First-principles data

When Chevrel-phase AgMo$_{6}$S$_{8}$ is calculated with r²SCAN, the zz component of the Ag electric-field-gradient tensor in its principal axis system is -14.6 ×10²¹ V/m², the quadrupole asymmetry parameter for silver is 0.00, the zz component of the Mo electric-field-gradient tensor in its principal axis system is 2.19 ×10²¹ V/m², the quadrupole asymmetry parameter for molybdenum is 0.57, the absolute value of the nuclear quadrupole coupling constant of molybdenum is 1.16 MHz and the highest Mo NQR frequency is 0.331 MHz.
We ran r2SCAN+U on CrNb3(PO4)6 (space group R3) and found that its ⟨V$_{Bader}$⟩(Cr) is 7.5 Å^3, its ⟨V$_{Bader}$⟩(Nb) is 8.8 Å^3, its ⟨V$_{Bader}$⟩(P) is 2.8 Å^3 and its ⟨V$_{Bader}$⟩(O) is 16.3 Å^3.